DFT results

When Cl3Cu2I2Li2NaSi4Sr8 (R-3m, #166) is calculated with r²SCAN+rVV10, the bulk modulus B is 34 GPa. When IrO24Ti11 (P2, #3) is calculated with r²SCAN+U, the bulk modulus B is 235 GPa. When HSn7 (P-3m1, #164) is calculated with r²SCAN+rVV10, the bulk modulus B is 36 GPa. When C5Sc4Ta2 (P-3m1, #164) is calculated with DFT (r2SCAN), the bulk modulus B is 164 GPa.